First-principles data

1. ThP2S6 (P42/m): r2SCAN+SOC formation energy -1.03 eV/atom
2. η-Ta2N3 (Pnma): DFT (LDA) (remark: doubtful: it includes the strain energy of another functional's geometry) formation energy -1.47 eV/atom
3. hexagonal TiTa2 (P63/mmc): LAK (remark: doubtful: it includes the strain energy of another functional's geometry) formation energy 0.16 eV/atom
4. AlB2-type MgB2 (P6/mmm): r2SCAN+rVV10 formation energy -0.19 eV/atom [observed: formation enthalpy = -13.3 kcal/mol (298 K)]